DFT results

When F6RaSn in R-3 is calculated with HSE06, the calculated energy band gap is 7.55 eV. When the (11-20) GeHf2N surface in P63/mmc (slab thickness = 8.0 Å) is calculated with PBEsol, the calculated energy band gap is 0.00 eV. We ran HSE06 on BaAgBi in P-6m2 and found that its calculated energy band gap is 0.00 eV. We ran HSE06 on PdSc2Zr in P4/mmm and found that its calculated energy band gap is 0.00 eV. When the (001) Ba2Pb surface in Pnma (slab thickness = 15.9 Å) is calculated with SG4, the calculated energy band gap is 0.00 eV. When the (100) surface of YHOSe in P21/m (10.3 Å film) is calculated with PBEsol, the calculated energy band gap is 2.18 eV. When NbAu4Ag in P4/mmm is calculated with LDA, the calculated energy band gap is 0.00 eV. We ran r2SCANh on NaAcPb2S4 in I-4m2 and found that its calculated energy band gap is 1.87 eV. When Hf2NiSi3 in Fmmm is calculated with optPBE-vdW, the calculated energy band gap is 0.00 eV. We ran HSE06 on the (100) PtSr2Zn surface in P21/m (slab thickness = 11.5 Å) and found that its calculated energy band gap is 0.00 eV. When MoPt2S5Te in Cm is calculated with CAM-B3LYP, the calculated energy band gap is 3.18 eV. We ran HSE06 on the (11-20) Eu2IP surface in R-3m (slab thickness = 6.4 Å) (remark: doubtful) and found that its calculated energy band gap is 0.77 eV. When Co3HfZr2 in P-3m1 is calculated with HSE06, the calculated energy band gap is 0.00 eV. When Ca2Ga4GeSn in Cmmm is calculated with PBEsol, the calculated energy band gap is 0.00 eV. When the (10-11) Ag2Mg6Pt surface in P-3m1 (slab thickness = 14.7 Å) is calculated with r²SCAN, the calculated energy band gap is 0.00 eV. When a 2D slab of CdI2-type hafnium diselenide (4-layer stack) is calculated with PBE0@PBE, the calculated energy band gap is 1.97 eV. When bulk HfSe2 (P-3m1) is measured, the band gap is 1.1 eV.